Compound & Space group & Theory & Enthalpy of formation [eV atom⁻¹] \\
\hline
Al3CuY3Ge2 & P-62m, No. 189 & GAM & -0.45 \\